HSE06 hybrid DFT predicts that MgIn2SiO6 in R3 has a calculated smallest direct gap of 4.067 eV.